ordered NbW0.5Mo0.5 (P2/m, #10) by PET-OMat-S (machine-learned potential) → G_VRH 59.37 GPa, E_Hill 163.5 GPa, Poisson's ratio (Hill) 0.377
potassium hexafluororhodate(IV), film, in (10-10) orientation,, ≈10 Å thick, K → Rb substitution at the outermost K sites by AM05 → work function φ 4.6 eV
ZrTa2C3 (zirconium tantalum carbide) (P-3m1, #164), Va_Ta^{×}, 24-atom cell, chemical potentials of the pure elements by GGA-PBE → defect formation energy 5.5 eV
Mn2Pd3Ni3 (P-4m2) by GGA-PBE → density of states N(E) averaged over approximately EF ± 0.4 eV 0.936 states/eV per atom, spin polarisation near the Fermi level -16.51 %, largest local spin magnetic moment μ_spin 3.762 Bohr magnetons